| formula | case | functional | remark | result |
|---|---|---|---|---|
| silicon (100) surface in the 2×1 reconstruction with one hydrogen atom at each end of every dimer | etch step (*Si)2(*SiH)Si• + SF4(g) → (*Si)2(*SiH)SiF + SF3(g) (the dangling bond taking F from SF4), 1.18 nm² surface cell | HSE06-D3(BJ)//r2SCAN+rVV10 with a ωB97M-V cluster correction | not checked against measurements; its electronic state is in doubt | reaction energy (from the separated reactants to the adsorbed products, before desorption) -1.77 eV |
| SiCl2F2(ads) → SiCl2F(ads) + F(ads) on CoSi2(110) with mixed Co/Si termination | - | rev-vdW-DF2 | not checked against measurements | reaction energy (each species adsorbed separately) -0.55 eV |
| germanium (100) surface in the 2×1 reconstruction with one iodine atom at each end of every dimer | etch step F2(g) → F (on a further I) + F (on a further I), with none of the surface's bonds parted, and I-I formed (the first reaction of F2 near the Ge-Ge dimer bond of (*Ge)2(*GeI)GeI), 1.28 nm² surface cell | HSE06-D3(BJ)//r2SCAN+rVV10 | not checked against measurements | reaction energy (from the separated reactants to the product) -1.58 eV |
| reaction Hf(N(CH3)2)3(NH2)(Cp)* → Hf(HN(CH3)2)(N(CH3)2)2Cp(NH)* on Hf/N-terminated HfN(100) | - | r2SCAN+rVV10//rev-vdW-DF2 | this method puts whole depositions too far uphill | reaction energy (each species adsorbed separately) 0.11 eV |
| clean GaP(110) surface | reaction Be (adatom) + Ga (top layer) → Be (top layer) + Ga (adatom) (an adatom's exchange into the top layer), 1.25 nm² surface cell | rev-vdW-DF2//r2SCAN+rVV10 | not checked against measurements | reaction energy -1.36 eV |
| AlHCl2* → AlHCl* + Cl* on the Al-terminated NiAl(100) surface | - | rev-vdW-DF2 | this method puts whole depositions too far uphill | reaction energy (each species adsorbed separately) -0.26 eV |
| surface reaction SiH4(ads) → SiH3(ads) + H(ads) on Ni/Si-terminated NiSi(111) initially covered with PF3 at 2.6 per nm² | surface cell area 1.16 nm² | rev-vdW-DF2 | not checked against measurements | reaction energy (each species adsorbed separately) -1.35 eV |
| reaction of Al(N(CH3)2)3* with NiCl2* to form Al(N(CH3)2)3Cl* and NiCl* on Al-terminated Ni2Al3(10-11) | - | optB88-vdW//rev-vdW-DF2 | this method puts whole depositions too far uphill | reaction energy (each species adsorbed separately) 0.12 eV |